Crystal, Case, Theory, Remark, Areal density of Ti(film)–O(electrode) contacts [per nm²], Shortest distance from a film titanium atom to an electrode oxygen atom [Å], "Average Ti–O contact length (Ti in the film, O in the electrode) [Å]", Areal density of O(film)–Sr(electrode) contacts [per nm²], Shortest distance from a film oxygen atom to an electrode strontium atom [Å], "Average O–Sr contact length (O in the film, Sr in the electrode) [Å]"
"SrVO3(001)/BaTiO3(001)/SrRuO3(001) stack, listed top to bottom, with both electrodes SrO-terminated and tetragonal P4mm BaTiO3, short-circuited", "17 cation planes thick, ending in TiO2, cubic perovskite SrRuO3 and cubic perovskite SrVO3 strained to fit the film, abrupt single-domain model, polarized away from the top interface, reached by spontaneous reversal from the opposite polarity, at the interface that the polarization points toward", r2SCAN+rVV10, not checked against measurements, 6.4, 1.82, 1.82, 25.4, 2.83, 2.83
a shorted capacitor of tetragonal (P4mm) PbTiO3 (001) on SrO-ended SrRuO3(001) and under SrO-ended SrVO3(001), "17 cation planes thick, ending in TiO2, cubic perovskite SrRuO3 and cubic perovskite SrVO3 strained to fit the film, abrupt single-domain model, polarized away from the top interface, reached by spontaneous reversal from the opposite polarity, at the interface that the polarization points away from", r2SCAN+rVV10, not checked against measurements, 6.6, 2.20, 2.20, 26.6, 2.59, 2.59
"SrMoO3(001)/PbTiO3(001)/SrRuO3(001) stack, listed top to bottom, with both electrodes SrO-terminated and tetragonal P4mm PbTiO3, short-circuited", "17 cation planes thick, ending in TiO2, cubic perovskite SrRuO3 and cubic perovskite SrMoO3 strained to fit the film, abrupt single-domain model, polarized away from the top interface, reached by spontaneous reversal from the opposite polarity, at the interface that the polarization points away from", r2SCAN+rVV10, not checked against measurements, 6.6, 2.26, 2.26, 26.6, 2.55, 2.55